Calculated properties

Task: estimate the HSE06 result for the (100) surface of W3Mo (I4/mmm) (6.7 Å film).
Answer: work function Φ 4.88 eV